First-principles data

[r2SCAN+rVV10 shifted to the HSE06 gap] C12H11Cl2HgNO3 (space group P-1): static refractive index n(0) = 1.84, ion-clamped dielectric constant = 3.38, 589 nm refractive index = 1.90, long-wavelength refractive-index anisotropy = 0.294, birefringence at 589 nm = 0.345, Abbe's number = 18